Simulation summary

At the DFT-PBEsol level, Zn2SnGeO6 [C2/m] (remark: doubtful) shows a directionally averaged hole effective mass (harmonic mean) of 1.436 m_0.
According to DFT-r2SCAN, rhombohedral CsRbSBr3I3 [R3m, #160] has a directionally averaged hole effective mass (harmonic mean) of 0.924 m_0.
According to DFT-PBEsol, tetragonal Tl2ZnGeSe4 [I-42m, #121] (remark: doubtful: the gap is so narrow that the bands may be inverted) has a directionally averaged hole effective mass (harmonic mean) of 0.485 m_0.
According to mBJ, monoclinic MgCd2C3N6 [C2/m, #12] has a directionally averaged hole effective mass (harmonic mean) of 1.019 m_0.
At the DFT (LDA) level, a sheet of Sn2Ge2SSe3 [Pm] (1 layer) shows a directionally averaged hole effective mass (harmonic mean) of 0.259 m_0.
At the PBE+D3(BJ) level, a 2D slab of rhombohedral ordered AlTe0.5Se0.5 [R3m, #160] (2 layers) shows a directionally averaged hole effective mass (harmonic mean) of 0.232 m_0.
At the r²SCAN+rVV10 level, PdPt3S4 [Fmmm] shows a directionally averaged hole effective mass (harmonic mean) of 0.450 m_0 and a PtS–PdS mixing energy (P42/mmc endmembers as reference) of -0.832 meV atom⁻¹.
According to DFT-PBE, cubic MgTe [F-43m, #216] has a directionally averaged hole effective mass (harmonic mean) of 0.417 m_0 and a highest zone-center phonon frequency of the computed cell of 274.6 cm⁻¹.
According to r²SCAN+rVV10, Sn2GeSi3C6 [P-62m] has a directionally averaged hole effective mass (harmonic mean) of 0.575 m_0 and a highest zone-center phonon frequency of the computed cell of 1054 cm⁻¹.
According to DFT-PBE, rhombohedral ScIn2GaO6 [R3, #146] (remark: doubtful) has a directionally averaged hole effective mass (harmonic mean) of 1.742 m_0.
At the DFT-PBEsol level, orthorhombic ordered Ga0.5Al0.5Sb0.75As0.25 [Fmm2, #42] (remark: doubtful: the gap is so narrow that the bands may be inverted) shows a directionally averaged hole effective mass (harmonic mean) of 0.103 m_0.
According to rev-vdW-DF2, a 2D slab of orthorhombic PbI2 [Cmce, #64] (2 layers) (remark: doubtful) has a directionally averaged hole effective mass (harmonic mean) of 1.082 m_0.
According to DFT-r2SCAN, tetragonal Sr2H2BrCl [P4mm, #99] (remark: doubtful) has a directionally averaged hole effective mass (harmonic mean) of 1.944 m_0.
According to SCAN, rhombohedral BiSbScFeO6 [R3, #146] has a directionally averaged hole effective mass (harmonic mean) of 2.271 m_0 and a maximum local spin moment of 4.076 μ_B.
At the DFT (LDA) level, trigonal B6N3AsP2 [P31m, #157] (remark: doubtful: the gap is so narrow that the bands may be inverted) shows a directionally averaged hole effective mass (harmonic mean) of 0.343 m_0.
According to DFT-PBEsol, triclinic ordered Si0.5Ge1.5N2O [P1, #1] (remark: doubtful) has a directionally averaged hole effective mass (harmonic mean) of 2.506 m_0.